compound, symmetry, functional, remark, top zone-centre optical mode [cm^-1]
orthorhombic Hf2BiSb3, "Fmm2, orthorhombic", MACE-MPA-0 (machine-learned potential), without LO-TO splitting, 158
tetragonal UPt2P2, "P4/nmm, tetragonal", MACE-MPA-0 (machine-learned potential), without LO-TO splitting, 318
trigonal Ru5Pd2Si2Ge2, "P3m1, trigonal", PET-OMat-S (machine-learned potential), without LO-TO splitting, 338
monoclinic C8H18N2O4, "C2/m, monoclinic", r2SCAN+D3(BJ), without LO-TO splitting, 3139
Pd7Cd, Fm-3m, PET-MAD-S 1.6 (machine-learned potential), without LO-TO splitting, 223
CrFeNi6, P4/mmm, MEAM (force field), without LO-TO splitting, 291
La4Au3Pb, Pmm2, HSE06 hybrid DFT, without LO-TO splitting, 134
monoclinic C2H5Cl, "P21/c, monoclinic", rVV10, without LO-TO splitting, 3082
tetragonal Y6Ir4AgAu, "I4/mmm, tetragonal", GGA-PBEsol, without LO-TO splitting, 200
cubic TiCoBi, "F-43m, cubic", PET-OMat-S (machine-learned potential), without LO-TO splitting, 229
Cs3H2F, Immm, PET-MAD-S 1.6 (machine-learned potential), without LO-TO splitting, 607
NaBiHf2O6, C2/m, MACE-MPA-0 (machine-learned potential), without LO-TO splitting, 747